[r²SCAN] Cu2Al3 (space group #164), free-standing 0.5 nm thick (0001) film, 5 atomic layers, both faces Al-terminated and cut 0.95 Å above the next Cu layer, 300 K, current along [11-20] (remark: not checked against measurements): ballistic conductance per unit width G/W = 7.39 G₀/nm, ballistic conductance per unit cross-sectional area = 1.15 ×10¹⁵ S/m², ballistic conductance per area normalized to the bulk value = 2.10, ratio of electrical conductivity to that of the bulk for a common constant relaxation time = 2.08
[PBEsol on rescaled r2SCAN geometries] Re (space group P63/mmc), free-standing 0.22 nm thick (0001) film, 1 atomic layer, 300 K, current along [11-20] (remark: not checked against measurements; the relaxation wasn't fully converged): Sharvin conductance per unit width with EF shifted by -0.2 eV = 11.3 G₀/nm, Sharvin conductance per unit width with EF shifted by -0.1 eV = 11.1 G₀/nm, Sharvin conductance per unit width with EF shifted by +0.1 eV = 10.1 G₀/nm, Sharvin conductance per unit width with EF shifted by +0.2 eV = 9.90 G₀/nm
[PBEsol + non-self-consistent spin-orbit coupling on rescaled r2SCAN geometries] tungsten monocarbide (WC) (space group #187), free-standing 0.71 nm thick (0001) film, 5 atomic layers, both faces W-terminated, with 6.8 Cl atoms/nm² adsorbed in an ordered layer on the top face, 300 K, current along [11-20] (remark: not checked against measurements; the adsorbed atoms are so close that they probably repel and overlap): ballistic conductance per unit width G/W = 5.13 G₀/nm, ballistic conductance per unit cross-sectional area = 0.562 ×10¹⁵ S/m², ballistic conductance per area normalized to the bulk value = 1.88, ratio of electrical conductivity to that of the bulk for a common constant relaxation time = 1.41, ballistic conductance relative to the clean film along the same crystal direction = 0.840
[PBEsol on rescaled r2SCAN geometries] titanium disilicide (TiSi2) (space group #63), free-standing 2.25 nm thick (010) film, 16 atomic layers, both faces Si-terminated and cut 1.99 Å above the next Ti layer, 300 K, current along [100] (remark: not checked against measurements): Sharvin conductance per unit width with EF shifted by -0.2 eV = 13.6 G₀/nm, Sharvin conductance per unit width with EF shifted by -0.1 eV = 13.0 G₀/nm, Sharvin conductance per unit width with EF shifted by +0.1 eV = 12.2 G₀/nm, Sharvin conductance per unit width with EF shifted by +0.2 eV = 11.4 G₀/nm